First-principles data

* amorphous Ga-Zn oxide (Ga:Zn = 2:1), 11 O atoms (those within 4 Å of the defect) at an O vacancy (charge +2; the missing O was bonded to 3 Ga and 1 Zn; nearest metals Ga at 2.4 Å, Ga at 2.4 Å, Ga at 2.5 Å, Zn at 2.7 Å and Zn at 3.0 Å): r2SCAN meta-GGA (remark: not checked against measurements; a learned potential made the glass; includes a lasting rearrangement of the glass; without the cell's charged background, about 0.2 eV higher per unit of positive charge) average initial-state O 1s core-level binding energy shift relative to the same atoms in the defect-free structure 0.19 eV
* amorphous mixed oxide of indium, gallium and zinc in the atomic proportions 2:1:1, 11 O atoms (those within 4 Å of the defect) at an O vacancy holding one H (charge +1; as H on metal; the missing O was bonded to 3 In; nearest metals In at 1.9 Å, In at 2.1 Å, In at 2.3 Å, In at 3.1 Å and Ga at 3.3 Å): r2SCAN meta-GGA (remark: not checked against measurements; a learned potential made the glass; without the cell's charged background, about 0.2 eV higher per unit of positive charge) average initial-state O 1s core-level binding energy shift relative to the same atoms in the defect-free structure 0.23 eV
* amorphous mixed oxide of indium, gallium and zinc in the atomic proportions 10:1:1, 12 O atoms (those within 4 Å of the defect) at an O vacancy (charge 0; the missing O was bonded to 2 In and 1 Ga; nearest metals Ga at 1.5 Å, In at 1.6 Å, In at 2.3 Å, In at 3.2 Å and In at 3.5 Å): r2SCAN meta-GGA (remark: not checked against measurements; a learned potential made the glass) average initial-state O 1s core-level binding energy shift relative to the same atoms in the defect-free structure 0.15 eV
* amorphous In-Ga-Zn oxide (In:Ga:Zn = 2:3:1), 18 non-hydroxyl O atoms (those within 4 Å of the defect) at an O vacancy holding two H (charge +2; as one H on metal and a hydroxyl; the missing O was bonded to 1 In, 2 Ga and 1 Zn; nearest metals Ga at 1.8 Å, Ga at 2.3 Å, In at 2.4 Å, Zn at 2.8 Å and Ga at 3.4 Å): r2SCAN meta-GGA (remark: not checked against measurements; a learned potential made the glass; without the cell's charged background, about 0.2 eV higher per unit of positive charge) average initial-state O 1s core-level binding energy shift relative to the same atoms in the defect-free structure 0.23 eV
* amorphous gallium zinc oxide with an atomic Ga:Zn ratio of 1:5, 11 O atoms (those within 4 Å of the defect) at interstitial H (charge -1; as H on metal; nearest metals Zn at 1.6 Å, Ga at 2.6 Å, Zn at 2.7 Å, Zn at 3.0 Å and Ga at 3.0 Å): r2SCAN meta-GGA (remark: not checked against measurements; a learned potential made the glass; usually not the lowest form at this charge; includes a lasting rearrangement of the glass; without the cell's charged background, about 0.2 eV higher per unit of positive charge) average initial-state O 1s core-level binding energy shift relative to the same atoms in the defect-free structure -0.05 eV
* amorphous indium zinc oxide with an atomic In:Zn ratio of 5:1, 11 non-hydroxyl O atoms (those within 4 Å of the defect) at interstitial H (charge +1; as a hydroxyl; nearest metals In at 2.6 Å, In at 2.7 Å, In at 2.8 Å, In at 2.9 Å and In at 3.1 Å): r2SCAN meta-GGA (remark: not checked against measurements; a learned potential made the glass; without the cell's charged background, about 0.2 eV higher per unit of positive charge) average initial-state O 1s core-level binding energy shift relative to the same atoms in the defect-free structure 0.08 eV
* amorphous indium zinc oxide with an atomic In:Zn ratio of 1:5, 12 O atoms (those within 4 Å of the defect) at interstitial H (charge -1; as H on metal; nearest metals Zn at 1.7 Å, Zn at 1.7 Å, Zn at 1.9 Å, Zn at 3.1 Å and Zn at 3.2 Å): r2SCAN meta-GGA (remark: not checked against measurements; a learned potential made the glass; usually not the lowest form at this charge; without the cell's charged background, about 0.2 eV higher per unit of positive charge) average initial-state O 1s core-level binding energy shift relative to the same atoms in the defect-free structure 0.18 eV
* amorphous In-Ga oxide (In:Ga = 1:5), 11 O atoms (those within 4 Å of the defect) at interstitial H (charge -1; as H on metal; nearest metals Ga at 1.6 Å, Ga at 2.1 Å, In at 2.9 Å, Ga at 3.0 Å and Ga at 3.0 Å): r2SCAN meta-GGA (remark: not checked against measurements; a learned potential made the glass; usually not the lowest form at this charge; without the cell's charged background, about 0.2 eV higher per unit of positive charge) average initial-state O 1s core-level binding energy shift relative to the same atoms in the defect-free structure -0.09 eV
* amorphous mixed oxide of indium, gallium and zinc in the atomic proportions 1:3:6, 12 non-hydroxyl O atoms (those within 4 Å of the defect) at interstitial H (charge -1; as a hydroxyl; nearest metals Zn at 2.3 Å, Zn at 2.4 Å, Ga at 2.6 Å, Zn at 2.6 Å and In at 3.0 Å): r2SCAN meta-GGA (remark: not checked against measurements; a learned potential made the glass; metals trap two of the electrons, and in HSE06 such forms are almost never as stable as charge +1; includes a lasting rearrangement of the glass; without the cell's charged background, about 0.2 eV higher per unit of positive charge) average initial-state O 1s core-level binding energy shift relative to the same atoms in the defect-free structure -0.24 eV
* amorphous form of In2O3, 10 O atoms (those within 4 Å of the defect) at an O vacancy (charge 0; the missing O was bonded to 3 In; nearest metals In at 1.8 Å, In at 2.0 Å, In at 2.6 Å, In at 3.5 Å and In at 3.8 Å): r2SCAN meta-GGA (remark: not checked against measurements; a learned potential made the glass; the structure isn't a minimum in HSE06) average initial-state O 1s core-level binding energy shift relative to the same atoms in the defect-free structure 0.09 eV
* amorphous indium zinc oxide with an atomic In:Zn ratio of 1:2, 84 O atoms, quenched structure 4, no defects: r2SCAN meta-GGA (remark: not checked against measurements; a learned potential made the glass) O 1s XPS binding energy shift from the all-O average (initial-state approximation, mean of the 6 sites coordinated to 4 Zn) 0.10 eV
* amorphous mixed oxide of indium, gallium and zinc in the atomic proportions 4:2:3, 13 O atoms (those within 4 Å of the defect) at an O vacancy holding one H (charge -1; as H on metal; the missing O was bonded to 1 In, 1 Ga and 1 Zn; nearest metals Ga at 1.8 Å, Zn at 2.5 Å, In at 2.6 Å, Zn at 3.0 Å and In at 3.5 Å): r2SCAN meta-GGA (remark: not checked against measurements; a learned potential made the glass; it may ionize in a larger cell; metals trap two of the electrons, and in HSE06 such forms are almost never as stable as charge +1; without the cell's charged background, about 0.2 eV higher per unit of positive charge) average initial-state O 1s core-level binding energy shift relative to the same atoms in the defect-free structure 0.07 eV
* amorphous indium zinc oxide with an atomic In:Zn ratio of 1:3, 10 non-hydroxyl O atoms (those within 4 Å of the defect) at interstitial H (charge -1; as a hydroxyl; nearest metals Zn at 2.5 Å, Zn at 2.6 Å, Zn at 2.7 Å, Zn at 2.7 Å and Zn at 2.8 Å): r2SCAN meta-GGA (remark: not checked against measurements; a learned potential made the glass; it may ionize in a larger cell; metals trap two of the electrons, and in HSE06 such forms are almost never as stable as charge +1; includes a lasting rearrangement of the glass; without the cell's charged background, about 0.2 eV higher per unit of positive charge) average initial-state O 1s core-level binding energy shift relative to the same atoms in the defect-free structure -0.08 eV
* amorphous gallium zinc oxide with an atomic Ga:Zn ratio of 5:1, 12 O atoms (those within 4 Å of the defect) at an O vacancy holding one H (charge +1; as H on metal; the missing O was bonded to 3 Ga; nearest metals Ga at 1.7 Å, Ga at 2.3 Å, Ga at 2.5 Å, Ga at 2.9 Å and Ga at 3.3 Å): r2SCAN meta-GGA (remark: not checked against measurements; a learned potential made the glass; without the cell's charged background, about 0.2 eV higher per unit of positive charge) average initial-state O 1s core-level binding energy shift relative to the same atoms in the defect-free structure 0.10 eV
* amorphous indium gallium oxide with an atomic In:Ga ratio of 2:1, 12 non-hydroxyl O atoms (those within 4 Å of the defect) at interstitial H (charge -1; as a hydroxyl; nearest metals In at 2.4 Å, In at 2.5 Å, In at 2.5 Å, In at 2.9 Å and Ga at 3.2 Å): r2SCAN meta-GGA (remark: not checked against measurements; a learned potential made the glass; it may ionize in a larger cell; metals trap two of the electrons, and in HSE06 such forms are almost never as stable as charge +1; includes a lasting rearrangement of the glass; without the cell's charged background, about 0.2 eV higher per unit of positive charge) average initial-state O 1s core-level binding energy shift relative to the same atoms in the defect-free structure 0.02 eV
* amorphous mixed oxide of indium, gallium and zinc in the atomic proportions 3:1:1, 16 O atoms (those within 4 Å of the defect) at an O vacancy with one H 2.8 Å away (charge -1; as H on metal; the missing O was bonded to 3 In and 1 Ga; the metals nearest to the vacant site are Ga at 1.4 Å, In at 2.0 Å, In at 2.5 Å, In at 3.6 Å and Ga at 3.9 Å): r2SCAN meta-GGA (remark: not checked against measurements; a learned potential made the glass; metals trap two of the electrons, and in HSE06 such forms are almost never as stable as charge +1; without the cell's charged background, about 0.2 eV higher per unit of positive charge) average initial-state O 1s core-level binding energy shift relative to the same atoms in the defect-free structure -0.01 eV